Calculated properties

DFT (PBEsol) predicts that ScY2Ga2N5 [Imm2] (on the lattice of ScIn2Ga2N5) has an elastic Debye temperature of 273.6 K.

DFT (PBEsol) gives CrPt5 [P4/mmm] an elastic Debye temperature of 309.0 K.